First-principles data

Calculations on LiCd$_{2}$GaO$_{4}$ (I$\bar{4}$, no. 82) with r2SCAN yield a m$_{e}$* of 0.29 mₑ. Calculations on Rb$_{2}$CaNiBr$_{6}$ (Fm$\bar{3}$m, no. 225) with r²SCAN+U+rVV10 yield a m$_{e}$* of 12.00 mₑ. Calculations on Rb$_{2}$VF$_{6}$ (Immm, no. 71) with r²SCAN+U yield a m$_{e}$* of 35.00 mₑ. Calculations on Ra$_{2}$OsO$_{6}$ (Fm$\bar{3}$m, no. 225) with r2SCAN yield a m$_{e}$* of 1.00 mₑ.